DFT results

Sr2BiSbO2S3 [P-1] (P-1 order with 60% unlike pairs) was studied in HSE06, where its computed E_g equals 2.08 eV.
SrNiRuSn2 [P4/nmm] was studied in PBEsol, where its computed E_g equals 0.00 eV.
Within HSE06, FeBi2F8 [C2/m] (+1.5% biaxial strain in the (001) plane) is found to have a computed E_g of 3.23 eV.
Within PBEsol+SOC, WC-type RuB is found to have a computed E_g of 0.00 eV.
MnTiF6 [Fm-3m] (-0.5% biaxial strain in the (111) plane) was studied in optB88-vdW, where its computed E_g equals 1.20 eV.
B2Sb4N3P3 [P3m1] was studied in LDA, where its computed E_g equals 0.00 eV.
Within HSE12, MgBe3Ge4P8 [C2] (-1.5% biaxial strain in the (001) plane) is found to have a computed E_g of 1.85 eV.
Sr3SnS [Pm-3m] was studied in CAM-B3LYP, where its computed E_g equals 2.64 eV.
ScCu7O12 [Im-3] (on the lattice of YCu7O12) was studied in r2SCAN, where its computed E_g equals 0.00 eV.
YCoIn5 [P4/mmm] (+2.4% uniaxial strain along [001]) was studied in HSE06, where its computed E_g equals 0.00 eV.
CaN6 [Fddd] (-3.6% biaxial strain in the (100) plane) was studied in r2SCAN, where its computed E_g equals 3.67 eV.
Within PBEsol, Sc2AsSb [Imma] is found to have a computed E_g of 0.00 eV.
C4H8I4Sn [P-421c] was studied in r2SCAN+D3(BJ)-ATM+SOC, where its computed E_g equals 3.22 eV.
BaSrPt2O6 [P3m1] was studied in mBEEF, where its computed E_g equals 2.36 eV.
Within LDA, InAl11O17 [P63/mmc] (+2% biaxial strain in the (10-10) plane, other dimensions held) is found to have a computed E_g of 3.75 eV.
Within HISS, AgNi2IO6 [R3] (+2% biaxial strain in the (0001) plane, other dimensions held) (remark: not the ground state) is found to have a computed E_g of 3.24 eV.